h-BN in P63/mmc, Mg on B's site next to a vacancy of N, at the measured lattice, charge +1, spin 1/2, about Cs symmetry
functional: HSE06
total boron spin population: 0.03 electrons
total magnesium spin population: 0.00 electrons
total nitrogen spin population: 0.97 electrons